Calculations on a Ca_In center in c-indium oxide (charge +1, spin 1, on the In site with 6 O at a mean 2.18 Å, about Ci symmetry, nucleus: In with 6 O at 2.11 to 2.24 Å, 2.23 Å from the atom with the most spin, mean of 2 alike) with DD-PBE0 on HSE06 geometries (remark: a lower, rearranged state exists) yield a NQCC of ¹¹⁵In of 178 MHz and a local spin population from Voronoi analysis of -0.006 electrons. Calculations on the Va_In-W_In complex in IGZO (P2/m, monoclinic) (Ga and Zn ordered in rows, charge +1, spin 1/2, on the In site with 6 O at a mean 2.19 Å and the In site with 6 O at a mean 2.19 Å, about C1 symmetry, nucleus: In with 6 O at 2.12 to 2.25 Å, 2.22 Å from the atom with the most spin) with r2SCAN on HSE06 geometries yield a NQCC of ¹¹⁵In of 149 MHz and a local spin population from Voronoi analysis of -0.006 electrons.